Crystal  Symmetry  Method  Net moment [μB per atom]
rhombohedral LuCuO2  R-3m  r2SCANh  0.0